Simulation summary

Calculations on intermetallic VIr7 (space group P-6m2) with PBEsol+SOC yield a density of electronic states g(E) within roughly 0.2 eV on either side of the Fermi level of 0.887 states/eV per atom.

Calculations on AsF3 (space group P63/mmc) with DFT (LDA) yield an electron band mass of 2.39 m_e.

Calculations on intermetallic Hf3Pd2Pb3 (space group P-62m) with DFT-r2SCAN yield a crystallographic density D_x of 13.41 g cm⁻³, an average nearest-neighbor distance of 2.918 Å, a unit-cell parameter a of 7.809 Å, a c lattice constant of 3.212 Å and an avg. NN distance at the Pb site (12 neighbors) of 3.179 Å.

With MACE-MPA-0 (machine-learned potential), we obtain for intermetallic Ti4AgAl5 (space group P4/mmm) a heat of formation of -0.36 eV/atom.

With MS1, we obtain for SnPb2STe2 (space group Imm2) a computed E_g of 0.21 eV.

With GAM, we obtain for intermetallic CrMn8 (space group I4/mmm) (remark: doubtful: a missing or small moment may come from starting with too little spin, or none) a heat of formation of 0.59 eV/atom.

Calculations on Zn2TiO4 (space group P4322) with DFT-HSE06 yield a computed E_g of 4.21 eV. When Zn2TiO4 (cubic inverse spinel, Fd-3m) is measured, the optical gap is 3.44 eV (direct Tauc plot, phase assigned within multiphase powder, diffuse reflectance Tauc plot).

Calculations on Ni3PdInBi (space group P-6m2) with PET-OMat-S (machine-learned potential) yield a minimum optical phonon frequency ω_min at the Γ point (imaginary modes negative) of -45.53 cm⁻¹.